| Compound | Space group | Method | Bulk modulus [GPa] |
|---|---|---|---|
| ZnBe31O32 | P3m1, trigonal | r2SCAN | 222 |
| Mg4Pt2H | I-42m, tetragonal | PBEsol | 88 |